Simulation summary

a photovoltaic cell's simulation (drift-diffusion, with HSE06's gap and AMSET on r²SCAN's bands) run on AlCdSbSe (space group No. 29) finished: power conversion efficiency (PCE) under sunlight = 17.7 %, fill factor under solar illumination = 80 %, short-circuit current per unit incident power under solar illumination = 242 mA/W, open-circuit voltage (VOC) in sunlight = 0.91 V